Calculated properties

We ran PBEsol (partly with r2SCAN force constants) + Boltzmann transport (3- and 4-phonon and isotope scattering) on c-Si (T = 300 K, BTE-RTA) and found that its phonon mean free path (below which 10% of the heat is carried) is 35 nm, its phonon mean free path (below which 50% of the heat is carried) is 620 nm and its phonon mean free path (below which 90% of the heat is carried) is 14000 nm. When zinc-blende BP in F-43m (300 K, relaxation-time approximation) is calculated with r2SCAN + Boltzmann transport (3- and 4-phonon and isotope scattering), the phonon mean free path (below which 10% of the heat is carried) is 80 nm, the phonon mean free path (below which 50% of the heat is carried) is 600 nm and the phonon mean free path (below which 90% of the heat is carried) is 8600 nm.